{"formula": "copper titanium telluride (CuTi5Te10)", "sg": "Cm, No. 8", "xc": "r²SCAN", "density ρ [g/cm3]": 5.98, "atomization energy per atom [eV atom⁻¹]": 3.87, "DOS at E_F [per eV per atom]": 0.467}
{"formula": "beryllium aluminum carbide (BeAl2C2)", "sg": "I-42d, No. 122", "xc": "r²SCAN", "density ρ [g/cm3]": 2.89, "E_hull (compound itself excluded from the hull) [meV atom⁻¹]": -4, "atomization energy per atom [eV atom⁻¹]": 5.49}